r2SCAN gives the 12 O atoms (those within 4 Å of the defect) at an O vacancy holding one H (charge +1; as H on metal; the missing O was bonded to 3 In and 1 Zn; nearest metals In at 2.2 Å, In at 2.3 Å, Zn at 2.5 Å, In at 2.6 Å and Ga at 3.3 Å) in a-InGaZnO (In:Ga:Zn = 4:1:1) (remark: not checked against measurements; a learned potential made the glass; without the cell's charged background, about 0.2 eV higher per unit of positive charge) a mean O 1s ΔBE (initial state, same atoms, defective minus defect-free) of 0.17 eV.
rev-vdW-DF2 gives CO adsorbed on Ru/Si-terminated CsCl-type RuSi(110) precovered with 6.2 CO per nm² (0.97 nm² of surface per periodic cell) (remark: this method missed its lab check on clean surfaces) an E_ads (negative if bound) of -1.38 eV and an adsorption energy difference from the bare surface (positive if weaker) of 0.39 eV.
harmonic transition-state theory on RPBE//rev-vdW-DF2 predicts that the reaction Si2H6* → 2 SiH3* on Si-terminated tetragonal MoSi2(112) precovered with 3.6 (Cp) per nm² (1.65 nm² cell) (remark: the barrier may be too high, as the path starts above the reactants' lowest state; the layer rearranges into a higher form than its reference, and a lower one may exist; the search may have missed a lower arrangement of the layer) has a log10 of the reactive sticking probability at 300 °C, assuming no blocking by the layer of -28.5.
G0W0@ωB97X-D3(BJ)//ωB97X-D3(BJ) gives gaseous GaCl2(NMe2) (name: dichloro(dimethylamido)gallium) (remark: not checked against measurements) an E_B of occupied level 2 (numbered from the HOMO, degenerate levels grouped) of 11.8 eV, an E_B of occupied level 3 (numbered from the HOMO, degenerate levels grouped) of 11.8 eV, an E_B of occupied level 4 (numbered from the HOMO, degenerate levels grouped) of 12.4 eV, an E_B of occupied level 5 (numbered from the HOMO, degenerate levels grouped) of 12.7 eV, an E_B of occupied level 6 (numbered from the HOMO, degenerate levels grouped) of 13.0 eV and an E_B of occupied level 7 (numbered from the HOMO, degenerate levels grouped) of 13.6 eV.
r2SCAN predicts that La_Zr–Vac_O in ordered Hf0.5Zr0.5O2 (#7) (alloy with ordered site occupancies, energetically preferred defect structure taken separately for each charge) (remark: not checked against measurements) has a (+1/0) donor level above the valence band of 3.15 eV, a pressure coefficient of the (+1/0) charge transition level with respect to the valence band edge of 2 meV/GPa and a pressure derivative of the (+1/0) level depth below the conduction-band minimum of 11 meV/GPa.
r2SCAN gives an O atom (bonded to 1 Ga and 2 Zn; to 1 Ga and 3 Zn without the defect; 3.36 Å from the defect) at an O vacancy holding one H (charge -1; as H on metal; the missing O was bonded to 1 In and 3 Zn; nearest metals Zn at 1.7 Å, Zn at 1.9 Å, Zn at 2.0 Å, In at 2.4 Å and Zn at 3.6 Å) in a-InGaZnO (In:Ga:Zn = 1:1:4) (remark: such values missed their lab check; a learned potential made the glass; it may ionize in a larger cell; metals trap two of the electrons, and in HSE06 such forms are almost never as stable as charge +1; includes a lasting rearrangement of the glass) a ¹⁷O NMR quadrupolar coupling parameter C_Q of 4.59 MHz and an EFG asymmetry parameter η of 0.40.
r2SCAN predicts that N_O–N_O in B1 magnesium oxide (charge +3, C2v symmetry, atom: one of the defect's two N, with 1 N and 6 Mg as neighbours) has an on-site IFC along the stiffest principal axis (rest of the lattice fixed) of 90.7 eV/Å², a second-largest eigenvalue of the single-atom Hessian (all other atoms frozen) of 8.61 eV/Å² and an on-site force constant along the softest direction (all other atoms fixed) of 5.45 eV/Å².
r2SCAN+rVV10 predicts that cluster of 5 Pd atoms on Ti(0001) (most stable configuration found, no reaction with the surface) (remark: this method missed its lab check; a larger cell may hold a lower, longer shape; the slab's magnetism may be an artefact) has a cluster binding energy per atom vs. separated adatoms on the surface (positive = bound) of 0.26 eV, a binding energy of one atom to the rest of the adsorbed cluster, relative to an isolated adatom (positive if bound) of 0.37 eV, a binding energy per atom relative to free atoms (positive = bound) of 5.24 eV and an energy cost of dividing into two surface-bound clusters with 3 and 2 atoms of 0.49 eV.
r2SCAN on HSE06 geometries predicts that Au_Si–Se_Si in diamond cubic silicon (#227) (charge 0, spin 1/2, about Cs symmetry, nucleus: Si with 3 Si at 2.32 to 2.36 Å and 1 Au at 2.37 Å, 2.37 Å from the atom with the most spin, mean of 2 alike) (remark: sensitive to the k-mesh; the isotropic part lacks core polarization) has a Si-29 contact hyperfine constant of -106 MHz and an anisotropic ²⁹Si hyperfine constant b (A∥ = a + 2b) of -21.1 MHz.
r2SCAN predicts that an interface-adjacent O vacancy for o-HfO2(100) on a-Al2O3 (3.9 Å into the amorphous Al2O3 from interface 2, at a site bonded to 3 Al, Fermi level at the VBM of orthorhombic HfO2, against O2 molecules) (remark: one site in one model; not checked against measurements) has a ΔH_f (q = +1) of 3.93 eV and a ΔH_f (q = 0) of 6.68 eV.
PBEsol gives perovskite BaZrO3 with 1 Ga for Zr and 1 F for O in 8 formula units (lowest arrangement found, stress-free, space group P1, pseudocubic axes a ≤ b ≤ c) (remark: the same calculation in r2SCAN+rVV10 missed its lab check; functionals disagree on whether it's polar; the cell is polar, so this may be a frozen ferroelectric's response; its symmetry isn't settled) an a-axis soft-mode frequency of 112 1/cm, a soft TO mode frequency for E ∥ b of 111 1/cm, a soft-mode frequency (E ∥ c) of 95 1/cm, a Δε_soft/ε_ion along a of 0.36, a soft-mode fraction of the ionic dielectric constant along b of 0.17 and a soft-mode fraction of the ionic dielectric tensor component ε_ion,cc of 0.14.
ωB97M-V/C-PCM//B3LYP-D4 gives H3PO4-mediated Si–O bond scission in aqueous Si(OH)3-OTi(OH)3 (a molecular model of titanium silicate) (associative pathway, 3 additional explicit waters, etchant concentration 1 mol/L) (remark: this method missed its lab check; the metal has fewer neighbors than in many solids, so may react far more easily than its film; the metal may hold too few waters; forms with a further bridge, which can be much lower, were left out) an overall free-energy barrier ΔG‡ (25 °C, largest climb from the reactants or any earlier minimum) of 65.8 kJ mol⁻¹ and a log10(k_Eyring/s⁻¹) per bond at 25 °C with 1 mol/L etchant of 1.3.